Task: estimate the LDA+U result for Hf₃VS₈ (space group #164).
Answer: net magnetization 0.11 μB per atom

Task: estimate the WC result for a sheet of Tl2S.
Answer: conduction band minimum below the vacuum level 3.49 eV

Q: What does r²SCAN give for CaCdZn₂O₄ (space group #38) ((010)-plane biaxial strain: +3%)?
A: The average electron effective mass is 0.23 m_0.

Task: estimate the GGA-PBEsol result for PbSnSe₂ (space group #166).
Answer: volume 28.4 Å^3/atom

Task: estimate the DFT-LDA result for Ti₃Pt₂CuAl₆ (space group #44).
Answer: mean density of states in a window of roughly ±0.4 eV centred on EF 0.525 states/eV per atom

Q: What does PET-OMat-S (machine-learned potential) give for Au₂InSn (space group #123) (remark: doubtful: it relaxed to a cell whose proportions differ from the given one's by over 8%)?
A: The elastic stiffness c11 is 68.35 GPa, the elastic stiffness c12 is 68.42 GPa, the elastic stiffness c13 is 65.53 GPa, the elastic stiffness c33 is 74.24 GPa and the elastic stiffness c44 is 1.73 GPa.

Task: estimate the SevenNet-0 (machine-learned potential) result for Sc₂YN₃ (space group #164) (remark: without LO-TO splitting).
Answer: highest optical phonon frequency at Γ 634 1/cm

Experimentally, SrVO3 (Pm-3m) has a = 3.842 Å (cubic perovskite, powder X-ray diffraction).
Task: estimate the GGA-PBEsol result for cubic SrVO₃ (space group #221).
Answer: unit cell dimension a 3.811 angstrom, density 5.596 g/cm3, mean nearest-neighbour distance 2.063 angstrom, minimum first-shell distance around O 1.906 angstrom and longest O–neighbour distance in the first coordination sphere 1.906 angstrom

Task: estimate the r²SCAN result for ZrTa₅C₆ (space group #164) (remark: doubtful: it includes the strain energy of another functional's geometry).
Answer: formation energy per atom -0.80 eV per atom

Task: estimate the RPBE+D3+SOC result for Li₂Ag₄ZnPb (space group #166) ((0001)-plane biaxial strain: -1.2%).
Answer: calculated VBM–CBM gap 0.00 eV

Task: estimate the GGA-PBE result for Au4N3Cl3 (space group C2).
Answer: lowest zone-center optical phonon frequency (negative if imaginary) -144.8 1/cm

Q: What does GGA-PBE give for Pb₂AlNbO₆ (space group #123) (remark: doubtful)?
A: The average electron effective mass is 0.42 m_0.

Task: estimate the GGA-PBEsol result for Zn₃SeTe₂ (space group #119) (uniaxially strained by +1.2% along [001]).
Answer: unit cell dimension a 4.181 angstrom, unit-cell parameter c 17.90 angstrom, density 5.628 g/cm3, mean nearest-neighbour distance 2.549 angstrom, minimum first-shell distance around Zn 2.487 angstrom and longest Zn–neighbour distance in the first coordination sphere 2.611 angstrom

Task: estimate the DFT-LDA result for GaB₂N₂P (space group #38) (remark: doubtful: it includes the strain energy of another functional's geometry).
Answer: formation energy per atom -0.37 eV per atom

Q: What does SevenNet-l3i5+D3(BJ) (machine-learned potential) give for HfGeSi₂O₈ (space group #44) (remark: without LO-TO splitting)?
A: The highest optical phonon frequency at Γ is 908 1/cm.

Task: estimate the LAK result for a 2D sheet of GaN.
Answer: calculated VBM–CBM gap 2.52 eV

Task: estimate the GGA-PBEsol result for Sr2TiNbO6 (space group P4/mmm) (+0.8% uniaxial strain along [001]).
Answer: unit cell dimension a 3.953 angstrom, unit-cell parameter c 7.983 angstrom, density 5.484 g/cm3, mean nearest-neighbour distance 2.125 angstrom, minimum first-shell distance around O 1.977 angstrom and longest O–neighbour distance in the first coordination sphere 2.010 angstrom

When unstrained AlSb (F-43m) is measured, the hole mass is 0.4 m_e.
Task: estimate the DFT-LDA result for wurtzite AlSb ((0001)-plane biaxial strain: +2.25%).
Answer: harmonic average of the effective mass of holes over crystal directions 0.167 m_0, energy difference ΔE with respect to the unstrained lattice 10.66 meV/atom and ⟨σ∥⟩ (tension positive) 2.597 GPa

Task: estimate the PET-OMat-S (machine-learned potential) result for In2GaAlN4 (space group P3m1) (P3m1 order with 10% unlike pairs).
Answer: formation energy per atom -0.38 eV per atom

Q: What does GGA-PBEsol give for Sc6CdB2Sb (space group P4/mmm)?
A: The unit cell dimension a is 4.599 angstrom, the unit-cell parameter c is 9.286 angstrom, the density is 4.443 g/cm3, the mean nearest-neighbour distance is 2.491 angstrom, the minimum first-shell distance around Cd is 3.252 angstrom and the longest Cd–neighbour distance in the first coordination sphere is 3.259 angstrom.

Task: estimate the vdW-DF2 result for PtSeTe (space group #156) (at p = 0.5 GPa) (remark: doubtful: it relaxed to a cell whose proportions differ from the given one's by over 8%).
Answer: lowest zone-center optical phonon frequency (negative if imaginary) 105.1 1/cm

Q: What does WC give for Zr₂NbN₃ (space group #174)?
A: The mean density of states in a window of roughly ±0.2 eV centred on EF is 0.639 states/eV per atom.

Task: estimate the LAK result for MgZnGeSb₂ (space group #187) (at p = 1 GPa).
Answer: mean density of states in a window of roughly ±0.2 eV centred on EF 0.335 states/eV per atom

Task: estimate the r²SCAN result for MgAg (space group #63).
Answer: lowest zone-center optical phonon frequency (negative if imaginary) 44.15 1/cm

Task: estimate the GGA-PBE result for PdNiAg2 (space group Pmmm) (spins alternating (001) planes) (remark: doubtful).
Answer: mean density of states in a window of roughly ±0.4 eV centred on EF 0.956 states/eV per atom

Task: estimate the r²SCAN result for ordered Mg₀.₅Cd₀.₂₅Zn₀.₂₅S (space group #156) (cell parameters taken from Mg₂CdZnSe₄).
Answer: calculated VBM–CBM gap 2.12 eV

Q: What does MACE-MPA-0 (machine-learned potential) give for MgCoGeO₄ (space group #74) ((010)-plane biaxial strain: +0.5%)?
A: The volume is 10.9 Å^3/atom.

Q: What does SevenNet-l3i5+D3(BJ) (machine-learned potential) give for Ti₂Si₃C₅ (space group #160)?
A: The elastic stiffness c44 is 19.23 GPa, the VRH Poisson's ratio is 0.364, the aggregate compressional wave velocity VP is 8.003 km s⁻¹, the polycrystalline shear wave velocity is 3.696 km s⁻¹ and the Debye characteristic temperature from elastic data is 554.2 K.

Task: estimate the GGA-PBEsol result for Co₂Al₅ (space group #194) ((0001)-plane biaxial strain: +2.4%).
Answer: mean density of states in a window of roughly ±0.4 eV centred on EF 0.310 states/eV per atom and ⟨σ∥⟩ (tension positive) 6.556 GPa

Q: What does PET-OMat-S (machine-learned potential) give for ZrHf₂SiO₈ (space group #6)?
A: The volume is 11.6 Å^3/atom.

Q: What does DFT-LDA give for Pb₂TiSnO₆ (space group #123)?
A: The harmonic average of the effective mass of holes over crystal directions is 0.474 m_0, the Voigt–Reuss–Hill shear modulus is 96.09 GPa, the VRH-averaged elastic modulus E is 246.8 GPa, the elastic stiffness c11 is 321.1 GPa and the elastic stiffness c12 is 134.4 GPa.

Task: estimate the GGA-PBE result for Zr₆CoAl₂ (space group #189) (uniaxially strained by +4.5% along [112̄0]) (remark: doubtful: the k-mesh, or the interpolation on it, may be too coarse).
Answer: mean density of states in a window of roughly ±0.2 eV centred on EF 1.132 states/eV per atom